First-principles data

crystal, space group, functional, result
Cm2SeF4, R-3m, r2SCAN, nearest neighbours (Cm–F) 2.36 Å; nearest neighbours (Cm–Se) 3.12 Å
orthorhombic Y2Pd4Zn5, Fmmm, r2SCAN, nearest neighbours (Pd–Zn) 2.55 Å; nearest neighbours (Zn–Zn) 2.61 Å; nearest neighbours (Y–Pd) 3.01 Å
trigonal CaAu2Zn2Ga, P-3m1, r2SCAN, nearest neighbours (Au–Zn) 2.55 Å; nearest neighbours (Zn–Ga) 2.90 Å; nearest neighbours (Ca–Au) 3.21 Å
monoclinic BaPdSi, P21/c, r2SCAN, nearest neighbours (Pd–Si) 2.37 Å; nearest neighbours (Ba–Pd) 3.14 Å